Computed values

When the entrance-channel complex of the gas-phase Ti(CH3O)I3 + CH3OH → Ti(CH3O)2I2 + HI protolysis (singlet state) is calculated with ωB97X-D3(BJ), the H-I distance (bond that the reaction forms) is 2.72 Å and the H-I Mayer bond order (bond that the reaction forms) is 0.04.